r²SCAN with semicore states gives an O atom (bonded to 1 In, 2 Ga and 1 Zn at 1.86 to 2.35 Å) in amorphous InGaZnO4 generated with a cooling rate of 3 K/ps (defect-free, quenched sample 7) (remark: such values missed their lab check; a learned potential made the glass) a C_Q (e²qQ/h) of ¹⁷O of 2.92 MHz. DFT (r2SCAN) predicts that an O atom (bonded to 3 In at 2.09 to 2.22 Å) in am-In2O3 (defect-free, quenched sample 1) (remark: such values missed their lab check; a learned potential made the glass) has a C_Q (e²qQ/h) of ¹⁷O of -2.99 MHz and an asymmetry parameter of the nuclear quadrupole interaction of 0.27. DFT (r2SCAN) gives an O atom (bonded to 3 In and 1 Ga; 3.47 Å from the defect) at interstitial H (charge +1; as a hydroxyl; nearest metals Ga at 2.5 Å, In at 2.7 Å, Ga at 2.9 Å, Ga at 3.2 Å and In at 3.2 Å) in a-InGaO (In:Ga = 3:1) (remark: such values missed their lab check; a learned potential made the glass; the sign means little, as η is near 1) a C_Q (e²qQ/h) of ¹⁷O of -2.20 MHz and an asymmetry parameter of the nuclear quadrupole interaction of 0.95. DFT (r2SCAN) gives an O atom (bonded to 2 In and 1 Zn at 1.92 to 2.14 Å) in a-InZnO (In:Zn = 1:1) (defect-free, quenched sample 1) (remark: such values missed their lab check; a learned potential made the glass) a C_Q (e²qQ/h) of ¹⁷O of 4.48 MHz and an asymmetry parameter of the nuclear quadrupole interaction of 0.72. DFT (r2SCAN) gives an O atom (bonded to 1 In, 1 Ga and 1 Zn; to 1 In and 3 Zn without the defect; 3.36 Å from the defect) at interstitial H (charge +1; as a hydroxyl; nearest metals Zn at 2.4 Å, In at 2.5 Å, Ga at 2.6 Å, Ga at 2.9 Å and In at 2.9 Å) in amorphous indium gallium zinc oxide with an atomic ratio of In:Ga:Zn = 3:1:2 (remark: such values missed their lab check; a learned potential made the glass; includes a lasting rearrangement of the glass) a C_Q (e²qQ/h) of ¹⁷O of -4.06 MHz and an asymmetry parameter of the nuclear quadrupole interaction of 0.84. DFT (r2SCAN) gives an O atom (bonded to 2 In and 1 Ga; 2.67 Å from the defect) at interstitial H (charge +1; as a hydroxyl; nearest metals In at 2.5 Å, Ga at 2.7 Å, In at 2.7 Å, In at 2.8 Å and In at 3.1 Å) in amorphous In-Ga-Zn oxide (In:Ga:Zn = 2:1:1) (remark: such values missed their lab check; a learned potential made the glass) a C_Q (e²qQ/h) of ¹⁷O of 5.01 MHz and an asymmetry parameter of the nuclear quadrupole interaction of 0.36. LAK on r²SCAN geometries gives an O atom (bonded to 3 In and 1 Zn; 2.95 Å from the defect) at interstitial H (charge -1; as a hydroxyl; nearest metals Zn at 2.4 Å, Zn at 2.4 Å, In at 2.7 Å, In at 2.7 Å and Ga at 2.7 Å) in amorphous indium gallium zinc oxide with an atomic ratio of In:Ga:Zn = 5:1:3 (remark: such values missed their lab check; a learned potential made the glass; it may ionize in a larger cell; metals trap two of the electrons, and in HSE06 such forms are almost never as stable as charge +1; the sign means little, as η is near 1) a C_Q (e²qQ/h) of ¹⁷O of -1.16 MHz. DFT (r2SCAN) gives an O atom (bonded to 1 In, 1 Ga and 1 Zn at 1.89 to 2.08 Å) in amorphous indium gallium zinc oxide with an atomic ratio of In:Ga:Zn = 1:1:2 (defect-free, quenched sample 5) (remark: such values missed their lab check; a learned potential made the glass; the sign means little, as η is near 1) a C_Q (e²qQ/h) of ¹⁷O of 4.22 MHz and an asymmetry parameter of the nuclear quadrupole interaction of 0.95. LAK on r²SCAN geometries predicts that an O atom (bonded to 1 In and 2 Ga at 1.86 to 2.14 Å) in amorphous indium gallium zinc oxide with an atomic ratio of In:Ga:Zn = 2:2:1 (defect-free, quenched sample 6) (remark: such values missed their lab check; a learned potential made the glass) has a C_Q (e²qQ/h) of ¹⁷O of 3.10 MHz. DFT (r2SCAN) gives an O atom (bonded to 2 In and 1 Zn; 2.90 Å from the defect) at interstitial H (charge -1; as H on metal; nearest metals Zn at 1.6 Å, In at 2.1 Å, In at 3.1 Å, In at 3.6 Å and Zn at 3.6 Å) in a-InZnO (In:Zn = 2:1) (remark: such values missed their lab check; a learned potential made the glass; usually not the lowest form at this charge) a C_Q (e²qQ/h) of ¹⁷O of 5.40 MHz and an asymmetry parameter of the nuclear quadrupole interaction of 0.44. LAK on r²SCAN geometries gives an O atom (bonded to 1 Ga and 2 Zn; 3.79 Å from the defect) at interstitial H (charge -1; as a hydroxyl; nearest metals Zn at 2.4 Å, Zn at 2.5 Å, Ga at 2.5 Å, Ga at 2.8 Å and In at 3.2 Å) in amorphous indium gallium zinc oxide with an atomic ratio of In:Ga:Zn = 1:1:4 (remark: such values missed their lab check; a learned potential made the glass; it may ionize in a larger cell; metals trap two of the electrons, and in HSE06 such forms are almost never as stable as charge +1; includes a lasting rearrangement of the glass) a C_Q (e²qQ/h) of ¹⁷O of -3.75 MHz. DFT (r2SCAN) predicts that an O atom (bonded to 3 In and 1 Ga; 3.31 Å from the defect) at interstitial H (charge +1; as a hydroxyl; nearest metals Zn at 2.4 Å, Ga at 2.5 Å, In at 2.6 Å, In at 2.9 Å and Ga at 3.0 Å) in amorphous indium gallium zinc oxide with an atomic ratio of In:Ga:Zn = 3:2:1 (remark: such values missed their lab check; a learned potential made the glass) has a C_Q (e²qQ/h) of ¹⁷O of -1.92 MHz and an asymmetry parameter of the nuclear quadrupole interaction of 0.87. DFT (r2SCAN) predicts that an O atom (bonded to 2 In and 1 Ga; 2.83 Å from the defect) at an O vacancy holding two H (charge 0; as two H on metals; the missing O was bonded to 3 In; nearest metals In at 1.7 Å, In at 2.3 Å, In at 2.3 Å, In at 3.1 Å and In at 3.6 Å) in amorphous indium gallium zinc oxide with an atomic ratio of In:Ga:Zn = 10:1:1 (remark: such values missed their lab check; a learned potential made the glass) has a C_Q (e²qQ/h) of ¹⁷O of 6.36 MHz and an asymmetry parameter of the nuclear quadrupole interaction of 0.18. LAK on r²SCAN geometries gives an O atom (bonded to 1 In and 2 Ga; 2.83 Å from the defect) at an O vacancy holding two H (charge 0; as two H on metals; the missing O was bonded to 1 In, 2 Ga and 1 Zn; nearest metals Zn at 1.9 Å, Ga at 2.0 Å, In at 2.2 Å, Ga at 3.0 Å and Ga at 3.2 Å) in amorphous In-Ga-Zn oxide (In:Ga:Zn = 1:2:1) (remark: such values missed their lab check; a learned potential made the glass; includes a lasting rearrangement of the glass) a C_Q (e²qQ/h) of ¹⁷O of 4.67 MHz. LAK on r²SCAN geometries predicts that an O atom (neighbours Ga at 1.81 Å (which has 4 O), In at 2.08 Å (5 O), In at 2.20 Å (6 O); 2.58 Å from the defect) at interstitial H (charge -1; as H on metal; nearest metals In at 1.8 Å, Ga at 2.7 Å, In at 2.8 Å, Ga at 2.9 Å and Ga at 3.1 Å) in a-InGaO (In:Ga = 1:1) (remark: such values missed their lab check; a learned potential made the glass; usually not the lowest form at this charge) has a C_Q (e²qQ/h) of ¹⁷O of 4.40 MHz and an asymmetry parameter of the nuclear quadrupole interaction of 0.13. LAK on r²SCAN geometries predicts that an O atom (bonded to 3 In and 1 Zn; 3.04 Å from the defect) at interstitial H (charge +1; as a hydroxyl; nearest metals Zn at 2.3 Å, In at 2.6 Å, Ga at 2.7 Å, In at 2.7 Å and In at 2.9 Å) in amorphous indium gallium zinc oxide with an atomic ratio of In:Ga:Zn = 4:1:1 (remark: such values missed their lab check; a learned potential made the glass; includes a lasting rearrangement of the glass) has a C_Q (e²qQ/h) of ¹⁷O of -1.71 MHz. r²SCAN with semicore states gives an O atom (bonded to 1 In and 3 Zn at 1.92 to 2.20 Å) in amorphous indium gallium zinc oxide with an atomic ratio of In:Ga:Zn = 1:3:2 (defect-free, quenched sample 1) (remark: such values missed their lab check; a learned potential made the glass) a C_Q (e²qQ/h) of ¹⁷O of 2.18 MHz.